DFT results

harmonic transition-state theory on RPBE//rev-vdW-DF2 predicts that the reaction AlH2I* → AlH2* + I* on Mo(110) (remark: a bond is so stretched that an adsorbate may be little more than its pieces) has a log10 of the forward rate constant in s⁻¹ (200 °C) of 11.8, a log10 of the forward rate constant in s⁻¹ (300 °C) of 11.9 and a log10 of the forward rate constant in s⁻¹ (400 °C) of 11.9.
harmonic transition-state theory on RPBE//rev-vdW-DF2 predicts that the reaction Ru(cymene)(tmm)* → Ru(cymene)* + tmm* on Ru(0001) precovered with 10.1 H per nm² (1.59 nm² cell, cymene: p-cymene, tmm: trimethylenemethane) (remark: the search may have missed a lower arrangement of the layer; the path may rise further; only an estimate, as no saddle converged; may be too fast, as any rise to the separated fragments isn't counted; the reactant is unbound in this method, so this means little) has a log10 of the forward rate constant in s⁻¹ (200 °C) of 13.0, a log10 of the forward rate constant in s⁻¹ (300 °C) of 13.1 and a log10 of the forward rate constant in s⁻¹ (400 °C) of 13.1.
harmonic transition-state theory on rev-vdW-DF2 gives the reaction Ti(CH3CH(CH3)O)2* → Ti(CH3CH(CH3)O)* + CH3CH(CH3)O* on Si-terminated C54-TiSi2(111) (remark: this method missed its lab check on barriers) a log10 of the forward rate constant in s⁻¹ (200 °C) of 9.4, a log10 of the forward rate constant in s⁻¹ (300 °C) of 10.0, a log10 of the forward rate constant in s⁻¹ (400 °C) of 10.4 and a log10 of the backward rate constant in s⁻¹ (300 °C, per site at unit coverages) of 10.2.
harmonic transition-state theory on RPBE//rev-vdW-DF2 gives the reaction RhF6* + SiH3* → RhF5* + SiH3F* on Si-terminated MnP-type RhSi(011) (axes b < a < c) (remark: only an estimate, as no saddle converged) a log10 of the forward rate constant in s⁻¹ (200 °C, per site at unit coverages) of 7.1, a log10 of the forward rate constant in s⁻¹ (300 °C, per site at unit coverages) of 8.0, a log10 of the forward rate constant in s⁻¹ (400 °C, per site at unit coverages) of 8.7 and a log10 of the backward rate constant in s⁻¹ (300 °C, per site at unit coverages) of -4.7.
harmonic transition-state theory on rev-vdW-DF2 gives RhO(chd)* → RhO* + chd* on the Rh(111) surface (chd: 1,3-cyclohexadiene) (remark: this method missed its lab check on barriers; DFT didn't follow the whole path) a log10 of the forward rate constant in s⁻¹ (200 °C) of 3.5, a log10 of the forward rate constant in s⁻¹ (300 °C) of 4.9, a log10 of the forward rate constant in s⁻¹ (400 °C) of 5.9 and a log10 of the backward rate constant in s⁻¹ (300 °C, per site at unit coverages) of 7.5.
harmonic transition-state theory on optB88-vdW//rev-vdW-DF2 predicts that CH₃CHNHCH₃* → CH₃CNHCH₃* + H* on Ni/Si-terminated NiSi(111) (remark: the same calculation in rev-vdW-DF2 missed its lab check on barriers; the barrier may be too low, as DFT didn't follow the whole path) has a log10 of the forward rate constant in s⁻¹ (200 °C) of 3.1, a log10 of the forward rate constant in s⁻¹ (300 °C) of 5.1, a log10 of the forward rate constant in s⁻¹ (400 °C) of 6.5 and a log10 of the backward rate constant in s⁻¹ (300 °C, per site at unit coverages) of 3.5.
harmonic transition-state theory on RPBE//rev-vdW-DF2 gives CH₃N(CH₃)CH₂C(CH₃)(O)O* + O* → CH₃N(CH₂)CH₂C(CH₃)(O)O* + OH* on Cu(111) a log10 of the forward rate constant in s⁻¹ (200 °C, per site at unit coverages) of 6.5, a log10 of the forward rate constant in s⁻¹ (300 °C, per site at unit coverages) of 7.9, a log10 of the forward rate constant in s⁻¹ (400 °C, per site at unit coverages) of 8.8 and a log10 of the backward rate constant in s⁻¹ (300 °C, per site at unit coverages) of 7.4.
harmonic transition-state theory on optB88-vdW//rev-vdW-DF2 predicts that CH₃N* → CH₂N* + H* on Al/Rh-terminated RhAl(110) (remark: the same calculation in rev-vdW-DF2 missed its lab check on barriers) has a log10 of the forward rate constant in s⁻¹ (200 °C) of 3.3, a log10 of the forward rate constant in s⁻¹ (300 °C) of 4.9, a log10 of the forward rate constant in s⁻¹ (400 °C) of 6.0 and a log10 of the backward rate constant in s⁻¹ (300 °C, per site at unit coverages) of 5.5.
harmonic transition-state theory on optB88-vdW//rev-vdW-DF2 gives the reaction NH3* → NH2* + H* on Ir(111) precovered with 7.8 F per nm² (1.03 nm² cell) (remark: the same calculation in rev-vdW-DF2 missed its lab check on clean surfaces' barriers) a log10 of the forward rate constant in s⁻¹ (200 °C) of -7.3, a log10 of the forward rate constant in s⁻¹ (300 °C) of -3.7, a log10 of the forward rate constant in s⁻¹ (400 °C) of -1.1 and a log10 of the backward rate constant in s⁻¹ (300 °C, per site at unit coverages) of 6.3.
harmonic transition-state theory on rev-vdW-DF2 predicts that the reaction WOBr2* → WBr2* + O* on W(110) (remark: this method missed its lab check on barriers) has a log10 of the forward rate constant in s⁻¹ (200 °C) of 8.9, a log10 of the forward rate constant in s⁻¹ (300 °C) of 9.5, a log10 of the forward rate constant in s⁻¹ (400 °C) of 9.9 and a log10 of the backward rate constant in s⁻¹ (300 °C, per site at unit coverages) of 1.5.
harmonic transition-state theory on rev-vdW-DF2 gives splitting of chemisorbed RuCl(CO)₂ into adsorbed Ru(CO)₂ and a chlorine adatom on Al-terminated RuAl(100) (remark: this method missed its lab check on barriers) a log10 of the forward rate constant in s⁻¹ (200 °C) of 10.6, a log10 of the forward rate constant in s⁻¹ (300 °C) of 11.0, a log10 of the forward rate constant in s⁻¹ (400 °C) of 11.3 and a log10 of the backward rate constant in s⁻¹ (300 °C, per site at unit coverages) of 7.4.
harmonic transition-state theory on RPBE//rev-vdW-DF2 predicts that the reaction cyclo[CH(SiI)CHCHCHCH]* → cyclo[CH(Si)CHCHCHCH]* + I* on Si-terminated NbSi2(10-12) has a log10 of the forward rate constant in s⁻¹ (200 °C) of 12.5, a log10 of the forward rate constant in s⁻¹ (300 °C) of 12.9, a log10 of the forward rate constant in s⁻¹ (400 °C) of 13.1 and a log10 of the backward rate constant in s⁻¹ (300 °C, per site at unit coverages) of 5.9.
harmonic transition-state theory on optB88-vdW//rev-vdW-DF2 gives CH₃N(C)CH₂C(CH₂)O* + O* → CH₃N(C)CH₂C(CH)O* + OH* on Ni(111) (remark: the same calculation in rev-vdW-DF2 missed its lab check on barriers) a log10 of the forward rate constant in s⁻¹ (200 °C, per site at unit coverages) of 1.1, a log10 of the forward rate constant in s⁻¹ (300 °C, per site at unit coverages) of 3.2, a log10 of the forward rate constant in s⁻¹ (400 °C, per site at unit coverages) of 4.7 and a log10 of the backward rate constant in s⁻¹ (300 °C, per site at unit coverages) of 5.3.
harmonic transition-state theory on r2SCAN+rVV10//rev-vdW-DF2 predicts that Al(C₂H₅)F* → AlF* + C₂H₅* on Al-terminated γ-TiAl(110) (remark: the same calculation in rev-vdW-DF2 missed its lab check on barriers; the slab's lower magnetic state isn't used) has a log10 of the forward rate constant in s⁻¹ (200 °C) of 7.1, a log10 of the forward rate constant in s⁻¹ (300 °C) of 8.1, a log10 of the forward rate constant in s⁻¹ (400 °C) of 8.8 and a log10 of the backward rate constant in s⁻¹ (300 °C, per site at unit coverages) of 12.8.
harmonic transition-state theory on r2SCAN+rVV10//rev-vdW-DF2 predicts that MoH₂* dissociation to MoH* + H* over the hexagonal MoSi₂(10-11) surface with Si termination (remark: the same calculation in rev-vdW-DF2 missed its lab check on barriers; the surface itself rearranges; an adsorbed atom has sunk below the surface; the barrier may be far too high, as the path may not begin at the reactant's lowest pose) has a log10 of the forward rate constant in s⁻¹ (200 °C) of 8.4, a log10 of the forward rate constant in s⁻¹ (300 °C) of 9.3 and a log10 of the forward rate constant in s⁻¹ (400 °C) of 9.9.
harmonic transition-state theory on r2SCAN+rVV10//rev-vdW-DF2 gives the reaction Al(C2H5)2(dmap)* → Al(C2H5)2* + dmap* on Al/Ni-terminated NiAl(110) (dmap: 1-dimethylamino-2-propoxide) (remark: the same calculation in rev-vdW-DF2 missed its lab check on barriers) a log10 of the forward rate constant in s⁻¹ (200 °C) of 3.7, a log10 of the forward rate constant in s⁻¹ (300 °C) of 5.4, a log10 of the forward rate constant in s⁻¹ (400 °C) of 6.6, a log10 of the backward rate constant in s⁻¹ (300 °C, per site at unit coverages) of 7.5 and a log10 of the reaction probability per collision from the gas (300 °C) of 0.0.